{"formula": "reduced-density amorphous InGaZnO4 (ρ = 5.53 g cm⁻³)", "case": "O atom (bonded to 1 In, 1 Ga and 1 Zn; 2.79 Å from the defect) at an O vacancy holding one H (charge -1; as H on metal; the missing O was bonded to 1 In and 2 Ga; nearest metals Ga at 1.6 Å, In at 2.3 Å, Ga at 2.6 Å, Zn at 3.5 Å and Ga at 3.5 Å)", "xc": "LAK on r²SCAN geometries", "remark": "such values missed their lab check; a learned potential made the glass; metals trap two of the electrons, and in HSE06 such forms are almost never as stable as charge +1; includes a lasting rearrangement of the glass", "quadrupole coupling C_Q of ¹⁷O [MHz]": 4.39}